With r2SCAN+rVV10, we obtain for the etch step (*Si)2(*SiH)CH + F2(g) → (*Si)2CHF + *SiHF (F2 breaking the C-Si dimer bond; C in place of the reacting Si atom) on (2×1) Si(100) with one hydrogen atom chemisorbed on each atom of the surface dimers (1.18 nm² cell) (remark: the product probably lies well above its usual form) a ΔZPE_rxn (separated reactants → product) of 0.09 eV.